Simulation summary

A knocked-on phosphorus atom in cubic GaP (gallium monophosphide) (F-43m, cubic) (bonded to 4 Ga, 144-atom cell at 0 K, kicked about 3° off [100], 52° from pointing at a bonded neighbour, on a line that passes 1.8 Å from the Ga atom 4.2 Å ahead, one trajectory after a recoil of 13.1 eV) was studied in PBEsol on r2SCAN geometries (remark: not checked against measurements), where its max. PE over trajectory frames (perfect lattice taken as zero) equals 9.88 eV.
A knocked-on carbon atom in hexagonal SiC (carborundum) (P63mc, hexagonal) (4H polytype, on one of the polytype's inequivalent sites, bonded to 4 Si, 192-atom cell at 0 K, kicked along [0.45 0.55 -1 0.12], 26° from pointing at a bonded neighbour, on a line that passes 0.8 Å from the C atom 3.0 Å ahead, one trajectory after a recoil of 51.4 eV) was studied in DFT-r2SCAN (remark: not checked against measurements), where its max. PE over trajectory frames (perfect lattice taken as zero) equals 41.66 eV.
Within r2SCAN molecular dynamics, a recoiling W atom in WS2 (2H polytype, bonded to 6 S, 150-atom cell at 0 K, at r2SCAN+rVV10's lattice, kicked along [-1 0.5 0.5 0.29], 24° from pointing at a bonded neighbour, on a line that passes 1.0 Å from the S atom 2.2 Å ahead, one trajectory after a recoil of 20.6 eV) is found to have a potential energy increase ΔU with respect to the ideal lattice after 10.19 fs of 2.88 eV, a potential energy increase ΔU with respect to the ideal lattice after 12.81 fs of 4.15 eV, a potential energy increase ΔU with respect to the ideal lattice after 18.51 fs of 5.98 eV, a potential energy increase ΔU with respect to the ideal lattice after 28.21 fs of 7.32 eV, a potential energy increase ΔU with respect to the ideal lattice after 41.76 fs of 10.55 eV and a potential energy increase ΔU with respect to the ideal lattice after 64.7 fs of 12.56 eV.
Within RPBE on r2SCAN geometries, a recoiling O atom in HfO2 (monoclinic baddeleyite structure, axes a < b < c, β = 99°, bonded to 3 Hf, 192-atom cell at 0 K, kicked along [0.56 1 0.7], 55° from pointing at a bonded neighbour, on a line that passes 0.8 Å from the O atom 2.7 Å ahead, one trajectory after a recoil of 35.7 eV) (remark: not checked against measurements) is found to have a max. PE over trajectory frames (perfect lattice taken as zero) of 24.37 eV.
Within r2SCAN molecular dynamics, a knocked-on selenium atom in WSe2 (tungsten(IV) selenide) (2H polytype, bonded to 3 W, 150-atom cell at 0 K, at r2SCAN+rVV10's lattice, kicked about 3° off the line of one of its bonds, away from that neighbour, 98° from pointing at a bonded neighbour, 133° from the c axis, on a line that passes 2.3 Å from the Se atom 3.0 Å ahead, one trajectory after a recoil of 10.9 eV) is found to have a potential energy increase ΔU with respect to the ideal lattice after 61.47 fs of 7.76 eV, a potential energy increase ΔU with respect to the ideal lattice after 95.54 fs of 9.54 eV, a potential energy increase ΔU with respect to the ideal lattice after 140.54 fs of 9.11 eV, a potential energy increase ΔU with respect to the ideal lattice after 208.04 fs of 8.31 eV, a potential energy increase ΔU with respect to the ideal lattice after 313.04 fs of 8.86 eV and a potential energy increase ΔU with respect to the ideal lattice after 463.04 fs of 8.44 eV.
A knocked-on antimony atom in Sb2Te3 (diantimony tritelluride) (tetradymite structure, bonded to 6 Te, 140-atom cell at 0 K, at r2SCAN+rVV10's lattice, kicked along [-0.07 1 -0.93 -0.04], 44° from pointing at a bonded neighbour, on a line that passes 2.0 Å from the Sb atom 3.8 Å ahead, one trajectory after a recoil of 9.95 eV) was studied in HSE06 on r2SCAN geometries (remark: not checked against measurements), where its max. PE over trajectory frames (perfect lattice taken as zero) equals 7.05 eV.
A knocked-on oxygen atom in InGaZnO4 (indium gallium zinc oxide) (layered, Ga/Zn-ordered structure, axes b < a < c, bonded to 1 Ga and 3 In, 182-atom cell at 0 K, kicked along [-0.93 1 -0.13], 51° from pointing at a bonded neighbour, on a line that passes 0.7 Å from the O atom 3.3 Å ahead, one trajectory after a recoil of 20.6 eV) was studied in RPBE on r2SCAN geometries (remark: not checked against measurements; may be off, as a trajectory didn't conserve energy well), where its max. PE over trajectory frames (perfect lattice taken as zero) equals 15.35 eV.